NbReS4, 2D sheet by HSE06@PBE -> calculated widest gap near the Fermi level 1.891 eV, calculated gap between filled and empty levels 1.891 eV